Sr-Pd-In compound SrPd2In (space group P63/mmc, no. 194), (10-10)-oriented surface, 4.0 Å thick layer | DFT (PBEsol) (remark: doubtful) | vacuum work function: 2.94 eV
ordered K0.5Na0.5HgBr3 (space group R-3, no. 148) | HSE06 hybrid DFT | computed bandgap: 3.22 eV
ordered Ta0.75Nb0.25W2 (space group P3m1, no. 156), V_{W}^0 center (site 2 of 8), 36-atom supercell, referenced to the pure elements | SCAN (remark: doubtful: it includes the strain energy of another functional's geometry) | ΔE_f: 4.75 eV
strontium rhodium germanide SrRhGe3 (space group I4mm, no. 107) | DFT (PBEsol) | C33: 151.9 GPa | C44: 40.62 GPa | polycrystalline Poisson's ratio ν (Hill average): 0.304 | longitudinal wave velocity of the polycrystalline aggregate: 4.596 km/s | isotropic aggregate V_S: 2.439 km/s | Θ_D (elastic): 300.3 K